- tetragonal Sr2SnAgN (P4/mmm): PET-OMAD-S (machine-learned potential) (remark: without LO-TO splitting) maximum zone-center phonon frequency (no LO-TO splitting) 348 cm⁻¹